Computed values

1. Ag5Al6 (Immm): DFT (PBEsol) density of states within about 0.4 eV of the Fermi energy 0.324 states/eV per atom
2. Ca<sub>2</sub>RhPt<sub>3</sub> (R-3m): DFT (PBEsol) volume 18.0 Å3/atom
3. SrInGaO<sub>4</sub> (Imma): r2SCAN meta-GGA calculated band-gap energy 2.34 eV
4. CaCdMo2O8 (I-4): SevenNet-l3i5 (machine-learned potential) lowest Γ-point phonon frequency excluding acoustic modes (imaginary reported as negative) 89.97 cm-1
5. MnNi<sub>7</sub> (Im-3m): DFT (PBEsol) density 9.024 g/cm3, mean nearest-neighbor separation 2.405 Å, unit-cell parameter a 5.555 Å, Ni-site bond length averaged over the 8 nearest neighbours 2.405 Å
6. CaPt2Au4 (I4/mmm), -1.2% uniaxial strain along [110]: HISS calculated band-gap energy 0.00 eV
7. ZrTi<sub>3</sub>Ge<sub>2</sub> (Fmm2), +2.4% uniaxial strain parallel to [100]: SevenNet-0 (machine-learned potential) volume 17.8 Å3/atom
8. MgHfRh4Zn2 (P4/mmm, No. 123): DFT (PBEsol) ΔH<sub>f</sub> -0.65 eV/atom